Calculated properties

When a freestanding (112)-oriented tetragonal HfO2 (P42/nmc) thin film with a thickness of 7 cation layers (indexed with a = 3.6 Å, b = 3.6 Å, c = 5.2 Å, no adsorbates) is calculated with r2SCAN+rVV10 (remark: not checked against measurements; the film left that phase as it relaxed, and what it became depends on the search), the effective coordination number (ECN) in cation layer 7, counting from the face with higher E_vac is 5.2.
When a freestanding (112)-oriented tetragonal Hf0.5Zr0.5O2 (P42/nmc) thin film with a thickness of 8 cation layers (indices based on a 3.6 × 3.6 × 5.2 Å unit cell, alternating Hf/Zr layers, 3 extra O (peroxo) per 37 Å² on each side) is calculated with r2SCAN+rVV10 (remark: not checked against measurements; it may have no barrier to the lower form; only metastable), the effective coordination number (ECN) in cation layer 7, counting from the face with higher E_vac is 6.5 and the effective coordination number (ECN) in cation layer 8, counting from the face with higher E_vac is 6.9.